formula; symmetry; case; theory; remark; result
RhSe₂; Pnma; r2SCAN structure, axes b < c < a; r2SCAN with spin–orbit coupling; it has a gap, or nearly one, in some functional, so may be no metal; "a-axis ρ₀λ figure of merit in the constant-mean-free-path approximation 118 ×10⁻¹⁶ Ω m²; (ρ₀λ)_b, constant mean free path 175 ×10⁻¹⁶ Ω m²; product of bulk resistivity and electron mean free path for current along c, with constant mean free path 136 ×10⁻¹⁶ Ω m²; ρ_0λ from the directionally averaged conductivity in the constant-mean-free-path approximation 139 ×10⁻¹⁶ Ω m²"
α-Ta₅Si₃; I4/mcm; r2SCAN structure; LAK; -; "a-axis ρ₀λ figure of merit in the constant-mean-free-path approximation 17.5 ×10⁻¹⁶ Ω m²; product of bulk resistivity and electron mean free path for current along c, with constant mean free path 16.5 ×10⁻¹⁶ Ω m²; ρ_0λ from the directionally averaged conductivity in the constant-mean-free-path approximation 17.2 ×10⁻¹⁶ Ω m²"
MgAu₂Ga; P6₃/mmc; r2SCAN structure; r²SCAN; -; "a-axis ρ₀λ figure of merit in the constant-mean-free-path approximation 11.4 ×10⁻¹⁶ Ω m²; product of bulk resistivity and electron mean free path for current along c, with constant mean free path 26.2 ×10⁻¹⁶ Ω m²; ρ_0λ from the directionally averaged conductivity in the constant-mean-free-path approximation 14.1 ×10⁻¹⁶ Ω m²"
V₃B₂; P4/mbm; r2SCAN structure; LAK; -; "a-axis ρ₀λ figure of merit in the constant-mean-free-path approximation 17.5 ×10⁻¹⁶ Ω m²; product of bulk resistivity and electron mean free path for current along c, with constant mean free path 10.2 ×10⁻¹⁶ Ω m²; ρ_0λ from the directionally averaged conductivity in the constant-mean-free-path approximation 14.1 ×10⁻¹⁶ Ω m²"
LaRh3Si2; Imma; r2SCAN structure, axes c < a < b; r²SCAN; -; "a-axis ρ₀λ figure of merit in the constant-mean-free-path approximation 27.3 ×10⁻¹⁶ Ω m²; (ρ₀λ)_b, constant mean free path 44.6 ×10⁻¹⁶ Ω m²; product of bulk resistivity and electron mean free path for current along c, with constant mean free path 59.9 ×10⁻¹⁶ Ω m²; ρ_0λ from the directionally averaged conductivity in the constant-mean-free-path approximation 39.6 ×10⁻¹⁶ Ω m²"
Hf2PbC; P63/mmc; r2SCAN structure; GGA-PBEsol; -; "a-axis ρ₀λ figure of merit in the constant-mean-free-path approximation 10.2 ×10⁻¹⁶ Ω m²; product of bulk resistivity and electron mean free path for current along c, with constant mean free path 37.0 ×10⁻¹⁶ Ω m²; ρ_0λ from the directionally averaged conductivity in the constant-mean-free-path approximation 13.4 ×10⁻¹⁶ Ω m²"
Ca₃Rh₈B₆; Fmmm; r2SCAN structure, axes a < b < c; r2SCAN with spin–orbit coupling; -; "a-axis ρ₀λ figure of merit in the constant-mean-free-path approximation 19.8 ×10⁻¹⁶ Ω m²; (ρ₀λ)_b, constant mean free path 25.0 ×10⁻¹⁶ Ω m²; product of bulk resistivity and electron mean free path for current along c, with constant mean free path 20.6 ×10⁻¹⁶ Ω m²; ρ_0λ from the directionally averaged conductivity in the constant-mean-free-path approximation 21.6 ×10⁻¹⁶ Ω m²"
C15 YPt₂; -; r2SCAN structure; LAK; -; ρλ at constant λ 17.6 ×10⁻¹⁶ Ω m²
Rh₂MoO₆; P4₂/mnm; r2SCAN structure; LAK; it has a gap, or nearly one, in some functional, so may be no metal; "a-axis ρ₀λ figure of merit in the constant-mean-free-path approximation 132 ×10⁻¹⁶ Ω m²; product of bulk resistivity and electron mean free path for current along c, with constant mean free path 100 ×10⁻¹⁶ Ω m²; ρ_0λ from the directionally averaged conductivity in the constant-mean-free-path approximation 119 ×10⁻¹⁶ Ω m²"
skutterudite LaRu₄P₁₂; -; r2SCAN structure; HSE06; -; ρλ at constant λ 51.9 ×10⁻¹⁶ Ω m²
NiGa₅; I4/mcm; r2SCAN structure; r2SCAN with spin–orbit coupling; -; "a-axis ρ₀λ figure of merit in the constant-mean-free-path approximation 28.3 ×10⁻¹⁶ Ω m²; product of bulk resistivity and electron mean free path for current along c, with constant mean free path 10.9 ×10⁻¹⁶ Ω m²; ρ_0λ from the directionally averaged conductivity in the constant-mean-free-path approximation 18.4 ×10⁻¹⁶ Ω m²"
BaPt; P6₃/mmc; r2SCAN structure; GGA-PBEsol; -; "a-axis ρ₀λ figure of merit in the constant-mean-free-path approximation 53.8 ×10⁻¹⁶ Ω m²; product of bulk resistivity and electron mean free path for current along c, with constant mean free path 55.7 ×10⁻¹⁶ Ω m²; ρ_0λ from the directionally averaged conductivity in the constant-mean-free-path approximation 54.4 ×10⁻¹⁶ Ω m²"
Pt₂Al; Pmma; r2SCAN structure, axes b < c < a; r2SCAN with spin–orbit coupling; -; "a-axis ρ₀λ figure of merit in the constant-mean-free-path approximation 59.5 ×10⁻¹⁶ Ω m²; (ρ₀λ)_b, constant mean free path 48.0 ×10⁻¹⁶ Ω m²; product of bulk resistivity and electron mean free path for current along c, with constant mean free path 75.4 ×10⁻¹⁶ Ω m²; ρ_0λ from the directionally averaged conductivity in the constant-mean-free-path approximation 59.0 ×10⁻¹⁶ Ω m²"
Rh; Fm-3m; r2SCAN structure; r²SCAN; -; ρλ at constant λ 3.23 ×10⁻¹⁶ Ω m²
Ni3Te2; P21/m; r2SCAN structure, axes b < a < c; r2SCAN with spin–orbit coupling; -; ρ_0λ from the directionally averaged conductivity in the constant-mean-free-path approximation 16.5 ×10⁻¹⁶ Ω m²
LaPdSb; P6₃/mmc; r2SCAN structure; GGA-PBEsol; without dispersion, so weakly bound layers or chains may lie too far apart; "a-axis ρ₀λ figure of merit in the constant-mean-free-path approximation 85.8 ×10⁻¹⁶ Ω m²; product of bulk resistivity and electron mean free path for current along c, with constant mean free path 191 ×10⁻¹⁶ Ω m²; ρ_0λ from the directionally averaged conductivity in the constant-mean-free-path approximation 105 ×10⁻¹⁶ Ω m²"
LaPdSn₂; Cmcm; r2SCAN structure, axes a < c < b; HSE06; -; "a-axis ρ₀λ figure of merit in the constant-mean-free-path approximation 17.0 ×10⁻¹⁶ Ω m²; (ρ₀λ)_b, constant mean free path 30.2 ×10⁻¹⁶ Ω m²; product of bulk resistivity and electron mean free path for current along c, with constant mean free path 15.7 ×10⁻¹⁶ Ω m²; ρ_0λ from the directionally averaged conductivity in the constant-mean-free-path approximation 19.3 ×10⁻¹⁶ Ω m²"
Sc₃TlB; Pm-3m; r2SCAN structure; LAK; -; ρλ at constant λ 18.7 ×10⁻¹⁶ Ω m²
ZrAs2; Pnma; r2SCAN structure, axes b < a < c; r2SCAN with spin–orbit coupling; -; "a-axis ρ₀λ figure of merit in the constant-mean-free-path approximation 49.7 ×10⁻¹⁶ Ω m²; (ρ₀λ)_b, constant mean free path 73.4 ×10⁻¹⁶ Ω m²; product of bulk resistivity and electron mean free path for current along c, with constant mean free path 154 ×10⁻¹⁶ Ω m²; ρ_0λ from the directionally averaged conductivity in the constant-mean-free-path approximation 74.6 ×10⁻¹⁶ Ω m²"
C15 LaPt2; Fd-3m; r2SCAN structure; r²SCAN; -; ρλ at constant λ 25.5 ×10⁻¹⁶ Ω m²
YPdZn; Pnma; r2SCAN structure, axes b < a < c; GGA-PBEsol; -; "a-axis ρ₀λ figure of merit in the constant-mean-free-path approximation 15.8 ×10⁻¹⁶ Ω m²; (ρ₀λ)_b, constant mean free path 10.2 ×10⁻¹⁶ Ω m²; product of bulk resistivity and electron mean free path for current along c, with constant mean free path 33.1 ×10⁻¹⁶ Ω m²; ρ_0λ from the directionally averaged conductivity in the constant-mean-free-path approximation 15.7 ×10⁻¹⁶ Ω m²"
NiSi2; Fm-3m; -; TASK; not checked against measurements; ρλ at constant λ 15.4 ×10⁻¹⁶ Ω m²
BaIrP; P2₁3; r2SCAN structure; r²SCAN; -; ρλ at constant λ 38.0 ×10⁻¹⁶ Ω m²
Zr5Ge3; P63/mcm; r2SCAN structure; r2SCAN with spin–orbit coupling; -; "a-axis ρ₀λ figure of merit in the constant-mean-free-path approximation 32.4 ×10⁻¹⁶ Ω m²; product of bulk resistivity and electron mean free path for current along c, with constant mean free path 17.8 ×10⁻¹⁶ Ω m²; ρ_0λ from the directionally averaged conductivity in the constant-mean-free-path approximation 25.5 ×10⁻¹⁶ Ω m²"